at 0 K, r2SCAN predicts that ordered Hg0.5Cd0.5I2 in I-4 has a largest clamped Pockels coefficient r of 17.48 pm/V, a largest clamped n³r over the permittivity along the field of 16.38 pm/V and a clamped n³r in the best direction of 155.1 pm/V. at 0 K, r2SCAN gives chalcopyrite MgSiAs2 in I-42d a largest clamped Pockels coefficient r of 3.14 pm/V, a clamped n³r in the best direction of 80.4 pm/V and a largest clamped n³r over the permittivity along the field of 7.43 pm/V. at 0 K, r2SCAN gives Na2AlNbO5 in Cc a largest clamped Pockels coefficient r of 28.11 pm/V, a clamped n³r in the best direction of 195.2 pm/V and a largest clamped n³r over the permittivity along the field of 10.28 pm/V. at 0 K, r2SCAN gives CuBSeS in Cc a largest clamped Pockels coefficient r of 1.01 pm/V, a largest clamped n³r over the permittivity along the field of 2.46 pm/V and a clamped n³r in the best direction of 23.3 pm/V. at 0 K, r2SCAN gives CaGaTiN3 in Cc a largest clamped Pockels coefficient r of 4.49 pm/V, a largest clamped n³r over the permittivity along the field of 4.66 pm/V and a clamped n³r in the best direction of 62.9 pm/V. at 0 K, r2SCAN gives PbLaSn2SiP3S12 in P1 a largest clamped Pockels coefficient r of 25.87 pm/V, a clamped n³r in the best direction of 463.9 pm/V and a largest clamped n³r over the permittivity along the field of 12.23 pm/V. at 0 K, r2SCAN gives K2TaNbO6 in R3m a largest clamped Pockels coefficient r of 58.20 pm/V, a clamped n³r in the best direction of 628.0 pm/V and a largest clamped n³r over the permittivity along the field of 11.53 pm/V. at 0 K, r2SCAN predicts that TbTeF in P213 has a largest clamped Pockels coefficient r of 6.00 pm/V, a largest clamped n³r over the permittivity along the field of 6.19 pm/V and a clamped n³r in the best direction of 102.3 pm/V. at 0 K, r2SCAN+rVV10 predicts that NaAsSeS in Cc has a largest clamped Pockels coefficient r of 21.83 pm/V, a largest clamped n³r of 550.0 pm/V and a clamped n³r over the permittivity along the field in the best direction of 43.01 pm/V. at 0 K, r2SCAN gives BaSr6PbBe4Ti7O26 in Cm a largest clamped Pockels coefficient r of 47.73 pm/V, a largest clamped n³r over the permittivity along the field of 8.81 pm/V and a clamped n³r in the best direction of 544.0 pm/V. at 0 K, the Pockels tensor predicts that Pb2AlTaO6 in Fm-3m has a largest clamped Pockels coefficient r of 0.00 pm/V, a largest clamped n³r over the permittivity along the field of 0.00 pm/V and a clamped n³r in the best direction of 0.0 pm/V. at 0 K, the Pockels tensor predicts that AgNbO3 in R-3 has a largest clamped Pockels coefficient r of 0.00 pm/V, a largest clamped n³r over the permittivity along the field of 0.00 pm/V and a clamped n³r in the best direction of 0.0 pm/V. at 0 K, PBEsol gives LaAlN2 in P212121 a largest clamped Pockels coefficient r of 3.88 pm/V, a largest clamped n³r of 87.7 pm/V and a largest clamped n³r over the permittivity along the field of 3.45 pm/V. at 0 K, r2SCAN gives YBiAl2O6 in R3 a largest clamped Pockels coefficient r of 17.03 pm/V, a clamped n³r in the best direction of 179.7 pm/V and a largest clamped n³r over the permittivity along the field of 3.62 pm/V. at 0 K, r2SCAN gives Ag2Al2Se3S in C2 a largest clamped Pockels coefficient r of 2.40 pm/V, a clamped n³r over the permittivity along the field in the best direction of 4.12 pm/V and a largest clamped n³r of 34.7 pm/V. at 0 K, r2SCAN+rVV10 predicts that GaAlSe3 in R3m has a largest clamped Pockels coefficient r of 9.11 pm/V, a largest clamped n³r of 153.3 pm/V and a clamped n³r over the permittivity along the field in the best direction of 20.22 pm/V. at 0 K, the Pockels tensor predicts that Na5Al(PO4)2F2 in P-3 has a largest clamped Pockels coefficient r of 0.00 pm/V, a largest clamped n³r over the permittivity along the field of 0.00 pm/V and a clamped n³r in the best direction of 0.0 pm/V. at 0 K, r2SCAN gives Ag4AsPS6 in Cm a largest clamped Pockels coefficient r of 8.24 pm/V, a largest clamped n³r of 186.2 pm/V and a clamped n³r over the permittivity along the field in the best direction of 13.90 pm/V. at 0 K, the Pockels tensor predicts that Rb3TbF6 in I4/mmm has a largest clamped Pockels coefficient r of 0.00 pm/V, a largest clamped n³r over the permittivity along the field of 0.00 pm/V and a clamped n³r in the best direction of 0.0 pm/V. at 0 K, r2SCAN+rVV10 gives As2Se5 in Ama2 a largest clamped Pockels coefficient r of 8.66 pm/V, a largest clamped n³r of 161.0 pm/V and a clamped n³r over the permittivity along the field in the best direction of 16.45 pm/V. at 0 K, r2SCAN predicts that YCuS2 in P3m1 has a largest clamped Pockels coefficient r of 3.94 pm/V, a clamped n³r in the best direction of 83.2 pm/V and a largest clamped n³r over the permittivity along the field of 8.02 pm/V. at 0 K, r2SCAN gives K2Ge2TaNbO10 in Pna21 a largest clamped Pockels coefficient r of 20.33 pm/V, a clamped n³r in the best direction of 137.9 pm/V and a largest clamped n³r over the permittivity along the field of 5.18 pm/V. at 0 K, r2SCAN predicts that SrCaTa3NbSi8O28 in P1 has a largest clamped Pockels coefficient r of 42.82 pm/V, a largest clamped n³r over the permittivity along the field of 11.07 pm/V and a clamped n³r in the best direction of 261.3 pm/V. at 0 K, r2SCAN gives Ag3AsS4 in Pmn21 a largest clamped Pockels coefficient r of 6.54 pm/V, a largest clamped n³r of 137.1 pm/V and a clamped n³r over the permittivity along the field in the best direction of 13.34 pm/V. at 0 K, the Pockels tensor predicts that YCu3Sc2S6 in Pnma has a largest clamped Pockels coefficient r of 0.00 pm/V, a largest clamped n³r over the permittivity along the field of 0.00 pm/V and a clamped n³r in the best direction of 0.0 pm/V. at 0 K, r2SCAN gives InPS4 in I-4 a largest clamped Pockels coefficient r of 6.56 pm/V, a largest clamped n³r over the permittivity along the field of 9.25 pm/V and a clamped n³r in the best direction of 75.7 pm/V. at 0 K, r2SCAN+D4 gives AuCl in P3221 a largest clamped Pockels coefficient r of 1.02 pm/V, a largest clamped n³r of 7.5 pm/V and a clamped n³r over the permittivity along the field in the best direction of 1.89 pm/V. at 0 K, r2SCAN gives YBiGaAlO6 in P21 a largest clamped Pockels coefficient r of 4.51 pm/V, a clamped n³r in the best direction of 49.7 pm/V and a largest clamped n³r over the permittivity along the field of 1.34 pm/V. at 0 K, r2SCAN+rVV10 predicts that TiO(NO3)2 in Cmc21 has a largest clamped Pockels coefficient r of 53.56 pm/V, a largest clamped n³r of 495.9 pm/V and a clamped n³r over the permittivity along the field in the best direction of 24.31 pm/V. at 0 K, the Pockels tensor predicts that SbBrF2 in P21/c has a largest clamped Pockels coefficient r of 0.00 pm/V, a clamped n³r over the permittivity along the field in the best direction of 0.00 pm/V and a largest clamped n³r of 0.00 pm/V. at 0 K, r2SCAN gives Ba2Al6SnTe12 in C2 a largest clamped Pockels coefficient r of 20.69 pm/V, a largest clamped n³r over the permittivity along the field of 18.82 pm/V and a clamped n³r in the best direction of 369.7 pm/V. at 0 K, r2SCAN+rVV10 gives KTlSe in P3m1 a largest clamped Pockels coefficient r of 10.35 pm/V, a largest clamped n³r of 148.3 pm/V and a clamped n³r over the permittivity along the field in the best direction of 14.79 pm/V.